Q: What does DFT-LDA give for Fe$_{2}$Si (P-3m1, no. 164) ((0001) biaxial strain, ε = +0.5%)?
A: The total magnetic moment per atom is 0.64 Bohr magnetons per atom.

Task: estimate the SOGGA11 result for VCr$_{2}$CdO$_{6}$ (R3, no. 146) (R3 ordering, 100% unlike pairs).
Answer: total magnetic moment per atom 0.70 Bohr magnetons per atom

Q: What does GGA-PBEsol give for Au$_{3}$Cr (Pm-3m, no. 221) (spin spiral with a rotation angle of 120°)?
A: The total magnetic moment per atom is 0.00 Bohr magnetons per atom.

Task: estimate the WC result for Ni$_{5}$Fe (P4/mmm, no. 123).
Answer: total magnetic moment per atom 0.96 Bohr magnetons per atom

Task: estimate the GAM result for BaLaNiSbO6 (Cm).
Answer: total magnetic moment per atom 0.20 Bohr magnetons per atom

Q: What does HSE06 hybrid DFT give for TiFe$_{3}$Bi$_{3}$CaO$_{12}$ (R3, no. 146)?
A: The total magnetic moment per atom is 0.75 Bohr magnetons per atom.

Q: What does rev-vdW-DF2 give for PtMo$_{2}$VS$_{8}$ (P2/m, no. 10)?
A: The total magnetic moment per atom is 0.09 Bohr magnetons per atom.

Q: What does DFT-LDA give for LiNi$_{5}$P (P4/mmm, no. 123) (uniaxially strained by +4.5% along [110], zero transverse strain)?
A: The total magnetic moment per atom is 0.00 Bohr magnetons per atom.

Q: What does HSE06 hybrid DFT give for H$_{4}$MnO$_{2}$Cl$_{2}$ (C2/m, no. 12) (+1.5% strain applied along the [001] axis) (remark: not the ground state)?
A: The total magnetic moment per atom is 0.56 Bohr magnetons per atom.

Task: estimate the GGA-PBEsol result for TiMnRu2 (P4/mmm).
Answer: total magnetic moment per atom 0.78 Bohr magnetons per atom

Task: estimate the DFT-LDA result for Co$_{8}$W (I4/mmm, no. 139).
Answer: total magnetic moment per atom 0.96 Bohr magnetons per atom

Q: What does MVS give for Ag$_{3}$Ni$_{4}$Co (P4mm, no. 99)?
A: The total magnetic moment per atom is 0.57 Bohr magnetons per atom.

Task: estimate the DFT-LDA result for Au$_{5}$Mn (Cmmm, no. 65).
Answer: total magnetic moment per atom 0.71 Bohr magnetons per atom

Q: What does r2SCAN meta-GGA give for Ni$_{4}$PdMn (F-43m, no. 216) (up-up-down-down antiferromagnetic order)?
A: The total magnetic moment per atom is 0.00 Bohr magnetons per atom.

Task: estimate the r2SCAN+D3(BJ) result for Sn$_{2}$VHfS$_{8}$ (P3m1, no. 156).
Answer: total magnetic moment per atom 0.08 Bohr magnetons per atom

Q: What does GGA-PBEsol give for Zn$_{2}$Cr$_{4}$CP (P-3m1, no. 164) (remark: doubtful)?
A: The total magnetic moment per atom is 0.03 Bohr magnetons per atom.

Q: What does GGA-PBEsol give for Ti4FeCo3 (I4/mmm) (I4/mmm order with 50% unlike pairs)?
A: The total magnetic moment per atom is 0.27 Bohr magnetons per atom.

Task: estimate the vdW-DF2 result for Co3PdPt2 (Amm2) (spins alternating (010) planes).
Answer: total magnetic moment per atom 0.00 Bohr magnetons per atom

Q: What does HSE06 hybrid DFT give for URuGa5 (P4/mmm) (+3.6% shear strain between [110] and [001]) (remark: not the ground state)?
A: The total magnetic moment per atom is 0.26 Bohr magnetons per atom.

Task: estimate the DFT-LDA result for MnPtCo$_{2}$ (Pmmm, no. 47) (remark: not the ground state; doubtful: the cells may be in different spin or electronic states, so their differences needn't come from the stated change).
Answer: total magnetic moment per atom 0.14 Bohr magnetons per atom

Task: estimate the EV93 result for AlNi$_{2}$Mn (Cmmm, no. 65) (lattice fixed to that of MnPt$_{2}$Al).
Answer: total magnetic moment per atom 1.14 Bohr magnetons per atom

Task: estimate the r2SCAN meta-GGA result for GdCuSTe (R-3m).
Answer: total magnetic moment per atom 1.75 Bohr magnetons per atom

Task: estimate the r2SCAN+rVV10 result for Sn$_{3}$V$_{2}$S$_{2}$Se$_{8}$ (P3m1, no. 156).
Answer: total magnetic moment per atom 0.14 Bohr magnetons per atom

Q: What does GGA-PBEsol give for FeLiO$_{2}$ (I4$_{1}$/amd, no. 141)?
A: The total magnetic moment per atom is 0.74 Bohr magnetons per atom.